DFT results

Crystal & Symmetry & Method & Result \\
\hline
Ca$_{2}$MgCrN$_{4}$ & Pmn2$_{1}$ & r²SCAN & mean Bader charge (Ca) 1.48 e; mean Bader charge (Mg) 1.69 e; mean Bader charge (Cr) 1.83 e; mean Bader charge (N) -1.62 e \\
Ra$_{2}$UO$_{3}$N & Immm & HSE06 & computed band gap 3.15 eV \\